{"formula": "CoPt₅Ni₆", "sg": "Immm", "xc": "PBEsol", "density of states within about 0.4 eV of the Fermi energy [states/eV per atom]": 1.415, "spin polarization ratio near the Fermi energy [%]": -41.34, "VRH shear modulus G [GPa]": 103.3, "Hill Young's modulus E_H [GPa]": 272.2, "maximum local spin moment [μ_B]": 1.923, "ν_H": 0.317}
{"formula": "La₄NP₂Bi", "sg": "Cmcm", "case": "Va_La (q = 0) (next to 2 N), supercell of 32 atoms", "xc": "HSE06", "density of states within about 0.4 eV of the Fermi energy [states/eV per atom]": 0.140}
{"formula": "TiCo", "sg": "Pm-3m", "case": "vanadium-for-Ti substitution, sublattice concentration 1/16", "xc": "PBEsol", "density of states within about 0.4 eV of the Fermi energy [states/eV per atom]": 1.126, "spin polarization ratio near the Fermi energy [%]": 13.66, "total spin moment m_s of the cell [μ_B]": 12.95, "maximum local spin moment [μ_B]": 1.095}
{"formula": "LaZnSi", "sg": "P6₃/mmc", "case": "Znᵢ (q = 0), supercell of 24 atoms", "xc": "HSE06", "density of states within about 0.4 eV of the Fermi energy [states/eV per atom]": 0.344}
{"formula": "ZnCd₄S₃Se₂", "sg": "Immm", "xc": "PBEsol", "density of states within about 0.4 eV of the Fermi energy [states/eV per atom]": 0.221}
{"formula": "BaGa₂Ge₂", "sg": "P-3m1", "case": "Cu_Ge, 25% Cu substitution", "xc": "BEEF-vdW", "density of states within about 0.4 eV of the Fermi energy [states/eV per atom]": 0.412}
{"formula": "TaNb₂W₄Mo", "sg": "Pmmm", "case": "W_Nb (q = 0), supercell of 32 atoms", "xc": "HSE06", "density of states within about 0.4 eV of the Fermi energy [states/eV per atom]": 0.403}
{"formula": "MnFe₆Co", "sg": "I4/mmm", "xc": "r2SCAN", "density of states within about 0.4 eV of the Fermi energy [states/eV per atom]": 0.703, "spin polarization ratio near the Fermi energy [%]": -58.46, "maximum local spin moment [μ_B]": 3.316}
{"formula": "Y₈SnSb₃Te₄", "sg": "R-3m", "case": "Lu_Y (next to 2 Sb, 1 Sn and 3 Te), 6.25% Lu substitution", "xc": "TM", "density of states within about 0.4 eV of the Fermi energy [states/eV per atom]": 0.344}
{"formula": "Ca₂AgTeO₆", "sg": "P1", "case": "Agᵢ (q = 0), supercell of 30 atoms", "xc": "HSE06", "density of states within about 0.4 eV of the Fermi energy [states/eV per atom]": 0.164}
{"formula": "Mn₄AlGa₃Ge₄", "sg": "I4mm", "xc": "SOGGA", "density of states within about 0.4 eV of the Fermi energy [states/eV per atom]": 0.557, "spin polarization ratio near the Fermi energy [%]": -41.74, "maximum local spin moment [μ_B]": 1.710, "excess enthalpy over a mechanical mixture of P4/nmm MnGaGe and P4/nmm MnAlGe [meV per atom]": 0.542}
{"formula": "PtNi3Ge2Si2", "sg": "P4mm", "xc": "PBEsol", "density of states within about 0.4 eV of the Fermi energy [states/eV per atom]": 0.305}
{"formula": "Mg₂Pd₃Sn₃", "sg": "P6₃/mcm", "xc": "r2SCAN+SOC", "density of states within about 0.4 eV of the Fermi energy [states/eV per atom]": 0.321}
{"formula": "Pd2Cu13", "sg": "P-1", "xc": "HSE06", "density of states within about 0.4 eV of the Fermi energy [states/eV per atom]": 0.232}
{"formula": "La₅FeAg₂", "sg": "Pbam", "xc": "MS-PBEl", "density of states within about 0.4 eV of the Fermi energy [states/eV per atom]": 1.094}
{"formula": "La₄CuZn", "sg": "P4/mmm", "case": "Ni_Cu, sublattice concentration 1/4", "xc": "HSE06", "density of states within about 0.4 eV of the Fermi energy [states/eV per atom]": 0.918}
{"formula": "Au₈In₃", "sg": "C2/m", "case": "Sn_In (next to 11 Au and 1 In), sublattice concentration 1/9", "xc": "r2SCAN-L", "density of states within about 0.4 eV of the Fermi energy [states/eV per atom]": 0.294}
{"formula": "Hf₂TiMo₃N₆", "sg": "P1", "case": "Va_Mo (q = 0) (site 3 of 3), supercell of 36 atoms", "xc": "HSE06", "density of states within about 0.4 eV of the Fermi energy [states/eV per atom]": 0.234}
{"formula": "HfZrB4", "sg": "P6/mmm", "case": "Na substituting for Zr, 1 in 4", "xc": "r2SCAN+D3(BJ)-ATM", "density of states within about 0.4 eV of the Fermi energy [states/eV per atom]": 0.133}
{"formula": "ordered NbS₀.₅Se₁.₅", "sg": "P-6m2", "case": "Va_S (q = 0), supercell of 36 atoms", "xc": "rVV10", "density of states within about 0.4 eV of the Fermi energy [states/eV per atom]": 0.687}
{"formula": "In4GeS3", "sg": "I4/mmm", "case": "neutral In vacancy (next to 2 Ge and 4 S), 32-atom cell", "xc": "r2SCAN", "density of states within about 0.4 eV of the Fermi energy [states/eV per atom]": 0.209}
{"formula": "Fe₆CSi₂", "sg": "P-62m", "xc": "HSE06", "density of states within about 0.4 eV of the Fermi energy [states/eV per atom]": 0.270, "spin polarization ratio near the Fermi energy [%]": 7.67, "maximum local spin moment [μ_B]": 2.730}
{"formula": "Yb₄Os₇Ge₆", "sg": "Im-3m", "case": "Va_Ge (q = 0), supercell of 34 atoms", "xc": "HSE06", "density of states within about 0.4 eV of the Fermi energy [states/eV per atom]": 0.606}
{"formula": "NiAu₄Ag", "sg": "P4/mmm", "xc": "r2SCAN-L", "density of states within about 0.4 eV of the Fermi energy [states/eV per atom]": 0.674}
{"formula": "Co₇Pd", "sg": "P-6m2", "case": "Va_Co (q = 0) (site 2 of 3), supercell of 24 atoms", "xc": "PBEsol", "density of states within about 0.4 eV of the Fermi energy [states/eV per atom]": 0.977, "spin polarization ratio near the Fermi energy [%]": -58.30, "total spin moment m_s of the cell [μ_B]": 33.99, "maximum local spin moment [μ_B]": 1.787}
{"formula": "Ca2Zn2Bi3", "sg": "P-1", "case": "Pb substituting for Bi (next to 1 Bi, 6 Ca and 1 Zn), 1 in 12", "xc": "r2SCAN", "density of states within about 0.4 eV of the Fermi energy [states/eV per atom]": 0.154}
{"formula": "TaPt₃Se₈", "sg": "P-3m1", "case": "Cl_Se (site 2 of 4), sublattice concentration 1/24", "xc": "r2SCAN", "density of states within about 0.4 eV of the Fermi energy [states/eV per atom]": 0.337}
{"formula": "Fe₆Co", "sg": "R-3m", "xc": "HSE06", "density of states within about 0.4 eV of the Fermi energy [states/eV per atom]": 0.422, "spin polarization ratio near the Fermi energy [%]": -50.94, "maximum local spin moment [μ_B]": 3.019}
{"formula": "CaYNi₂As₂", "sg": "P-3m1", "xc": "HSE12s", "density of states within about 0.4 eV of the Fermi energy [states/eV per atom]": 0.237}
{"formula": "CoPdNi", "sg": "P3m1", "case": "Au substituting for Ni (site 3 of 4), 8.33% Au", "xc": "r2SCAN", "density of states within about 0.4 eV of the Fermi energy [states/eV per atom]": 0.997, "spin polarization ratio near the Fermi energy [%]": -65.11, "total spin moment m_s of the cell [μ_B]": 34, "maximum local spin moment [μ_B]": 2.030}
{"formula": "TaRh₆Pt₅", "sg": "Cmmm", "case": "Ag_Pt (site 2 of 3), sublattice concentration 1/15", "xc": "HSE06", "density of states within about 0.4 eV of the Fermi energy [states/eV per atom]": 0.742}
{"formula": "Ti₂FeIn", "sg": "P-1", "xc": "PBEsol", "density of states within about 0.4 eV of the Fermi energy [states/eV per atom]": 0.827}